Calculations on Au substituting for Ni in α-NiS in P63/mmc (16.7% Au) with DFT (PBEsol) yield a lattice parameter a of 3.502 Å, a c-axis lattice parameter of 5.170 Å, an average distance from the dopant site to its 8 nearest neighbors of 2.567 Å and an atomic volume change ΔΩ/Ω0 of 7.685 %.
With DFT (PBEsol), we obtain for Ag replacing Ru (Ag(Ru)) in RuFe2Pt in #123 (substituted fraction x = 1/8) a lattice parameter a of 3.827 Å, a c-axis lattice parameter of 3.516 Å, an average distance from the dopant site to its 12 nearest neighbors of 2.685 Å and an atomic volume change ΔΩ/Ω0 of 0.993 %.
Calculations on TlGaSeTe in #69 with DFT (PBEsol) yield a lattice parameter a of 6.604 Å, a b-axis lattice constant of 11.40 Å, a c-axis lattice parameter of 11.73 Å, a calculated density of 7.226 g/cm3, an average nearest-neighbor distance ⟨dNN⟩ of 2.711 Å and a mean interatomic distance between tellurium and its 2 nearest neighbouring atoms of 2.648 Å.
Calculations on Sc4In3N7 in #12 with DFT (PBE) yield a lattice parameter a of 10.30 Å, a b-axis lattice constant of 4.598 Å and a c-axis lattice parameter of 7.271 Å.
With DFT (r2SCAN), we obtain for NiCu2 in #225 a lattice parameter a of 5.406 Å, a calculated density of 7.812 g/cm3, an average nearest-neighbor distance ⟨dNN⟩ of 2.341 Å and a shortest interatomic distance d_min of 2.341 Å.
With DFT (PBEsol), we obtain for Ru replacing Ir (Ru(Ir)) in IrRh2Sn in #139 (substituted fraction x = 1/8) a lattice parameter a of 3.960 Å, a c-axis lattice parameter of 7.651 Å, an average distance from the dopant site to its 12 nearest neighbors of 2.760 Å and an atomic volume change ΔΩ/Ω0 of -0.168 %.
Calculations on ordered W0.5Mo0.5Se2 in #164 with r2SCAN+D3(BJ) yield a lattice parameter a of 3.301 Å and a c-axis lattice parameter of 26.10 Å.
Calculations on As replacing Si (As(Si)) (site 1 of 3) in orthorhombic barium silicide (substituted fraction x = 1/16) with DFT (PBE) yield a lattice parameter a of 9.060 Å, a b-axis lattice constant of 6.747 Å, a c-axis lattice parameter of 11.56 Å, an average distance from the dopant site to its 3 nearest neighbors of 2.505 Å and an atomic volume change ΔΩ/Ω0 of -0.352 %.